r2SCAN+rVV10 run on cubic LiAcTe2(111) (space group Fm-3m, cubic) finished: surface energy γ = 0.34 J/m2
r2SCAN run on niobium-doped MoS2 with a dopant concentration of 10^19 cm⁻³, grown at 1100 °C and anion share 0.6 finished: log₁₀ of the free-hole density n_h in cm⁻³ = 18.46, acceptor level E_A = 0.0980 eV, log10 of the solid solubility limit in atoms/cm³ = 20.75, dopant supersaturation = -0.997 eV
HSE06+D3 run on trigonal HgInIO6 (space group P321, trigonal) finished: formation energy from the elements = -0.69 eV/atom
r2SCAN+rVV10 run on triclinic CsS2 (space group P1, triclinic) finished: magnetic moment per atom = 0.00 μ_B/atom